Simulation summary

compound, case, functional, remark, result
InGaZnO₄ in a low-density amorphous state at 5.24 g/cm³, "Zn atom (bonded to 4 O; 2.19 Å from the defect) at an O vacancy holding two H (charge +2; as one H on metal and a hydroxyl; the missing O was bonded to 2 In and 2 Zn; nearest metals In at 2.0 Å, In at 2.2 Å, Zn at 2.2 Å, Zn at 2.3 Å and Ga at 3.4 Å)", r2SCAN, such values missed their lab check; a learned potential made the glass, QCC C_Q for Zn-67 35.2 MHz; asymmetry parameter η of the electric field gradient tensor 0.65
amorphous InGaZnO_x (In/Ga/Zn molar ratio 1/1/2), "Zn atom (bonded to 4 O; 3.94 Å from the defect) at interstitial H (charge +1; as a hydroxyl; nearest metals Zn at 2.3 Å, Zn at 2.5 Å, Ga at 2.5 Å, In at 2.9 Å and Ga at 3.0 Å)", HSE06 on r2SCAN geometries, such values missed their lab check; a learned potential made the glass, QCC C_Q for Zn-67 -8.3 MHz
amorphous InGaZnO_x (In/Ga/Zn molar ratio 2/1/1), "Zn atom (bonded to 4 O; 3.72 Å from the defect) at an O vacancy (charge +2; the missing O was bonded to 2 In and 1 Ga; nearest metals In at 2.2 Å, Ga at 2.7 Å, Zn at 2.7 Å, In at 2.7 Å and Zn at 3.0 Å)", HSE06 on r2SCAN geometries, such values missed their lab check; a learned potential made the glass, QCC C_Q for Zn-67 19.7 MHz
amorphous InGaZnO_x (In/Ga/Zn molar ratio 1/1/4), "Zn atom (bonded to 4 O; 2.50 Å from the defect) at interstitial H (charge +1; as a hydroxyl; nearest metals Zn at 2.5 Å, Zn at 2.5 Å, Zn at 2.6 Å, Zn at 2.7 Å and Ga at 3.2 Å)", HSE06 on r2SCAN geometries, such values missed their lab check; a learned potential made the glass, QCC C_Q for Zn-67 -16.3 MHz
amorphous indium-zinc oxide (1:1 In:Zn), "Zn atom (bonded to 4 O at 1.92 to 2.03 Å) (the lower in coupling of 2 such), defect-free, quenched sample 3", HSE06 on r2SCAN geometries, such values missed their lab check; a learned potential made the glass, QCC C_Q for Zn-67 -12.6 MHz
amorphous InGaZnO_x (In/Ga/Zn molar ratio 4/2/3), "Zn atom (bonded to 5 O; 3.90 Å from the defect) at interstitial H (charge -1; as H on metal; nearest metals Zn at 1.7 Å, Zn at 1.8 Å, In at 2.4 Å, In at 3.2 Å and Ga at 3.2 Å)", r2SCAN, such values missed their lab check; a learned potential made the glass; usually not the lowest form at this charge; includes a lasting rearrangement of the glass, QCC C_Q for Zn-67 35.8 MHz; asymmetry parameter η of the electric field gradient tensor 0.29
amorphous gallium-zinc oxide (1:5 Ga:Zn), "Zn atom (bonded to 4 O; 3.13 Å from the defect) at interstitial H (charge -1; as a hydroxyl; nearest metals Zn at 2.3 Å, Zn at 2.4 Å, Ga at 2.5 Å, Zn at 2.5 Å and Zn at 2.6 Å)", LAK on r2SCAN geometries, "such values missed their lab check; a learned potential made the glass; it may ionize in a larger cell; metals trap two of the electrons, and in HSE06 such forms are almost never as stable as charge +1; includes a lasting rearrangement of the glass", QCC C_Q for Zn-67 19.0 MHz
amorphous indium-zinc oxide (1:5 In:Zn), "Zn atom (bonded to 4 O; 2.59 Å from the defect) (the higher in coupling of 2 such) at interstitial H (charge -1; as a hydroxyl; nearest metals Zn at 2.3 Å, Zn at 2.3 Å, In at 2.5 Å, Zn at 2.6 Å and Zn at 2.6 Å)", LAK on r2SCAN geometries, "such values missed their lab check; a learned potential made the glass; it may ionize in a larger cell; metals trap two of the electrons, and in HSE06 such forms are almost never as stable as charge +1; includes a lasting rearrangement of the glass", QCC C_Q for Zn-67 30.1 MHz
amorphous InGaZnO_x (In/Ga/Zn molar ratio 3/1/2), "Zn atom (bonded to 4 O; 3.98 Å from the defect) at interstitial H (charge -1; as H on metal; nearest metals In at 1.7 Å, Zn at 2.4 Å, Zn at 2.4 Å, Zn at 2.5 Å and In at 2.8 Å)", HSE06 on r2SCAN geometries, such values missed their lab check; a learned potential made the glass; usually not the lowest form at this charge, QCC C_Q for Zn-67 -25.4 MHz
amorphous InGaZnO_x (In/Ga/Zn molar ratio 5/1/3), "Zn atom (bonded to 4 O; 3.63 Å from the defect) at an O vacancy holding one H (charge +1; as H on metal; the missing O was bonded to 2 In, 1 Ga and 1 Zn; nearest metals Ga at 2.0 Å, In at 2.3 Å, In at 2.5 Å, Zn at 2.5 Å and In at 3.4 Å)", LAK on r2SCAN geometries, such values missed their lab check; a learned potential made the glass, QCC C_Q for Zn-67 28.1 MHz
amorphous In-Zn oxide (In:Zn = 1:3), "Zn atom (bonded to 4 O; 3.88 Å from the defect) at an O vacancy holding two H (charge 0; as two H on metals; the missing O was bonded to 1 In and 3 Zn; nearest metals Zn at 2.1 Å, Zn at 2.1 Å, Zn at 2.3 Å, In at 2.3 Å and Zn at 3.2 Å)", LAK on r2SCAN geometries, such values missed their lab check; a learned potential made the glass, QCC C_Q for Zn-67 17.6 MHz
amorphous InGaZnO_x (In/Ga/Zn molar ratio 5/1/6), "Zn atom (bonded to 4 O; 3.21 Å from the defect) at interstitial H (charge +1; as a hydroxyl; nearest metals Zn at 2.2 Å, Zn at 2.3 Å, Zn at 2.4 Å, In at 2.8 Å and In at 2.9 Å)", r2SCAN, "such values missed their lab check; a learned potential made the glass; the sign means little, as η is near 1", QCC C_Q for Zn-67 -22.5 MHz; asymmetry parameter η of the electric field gradient tensor 0.90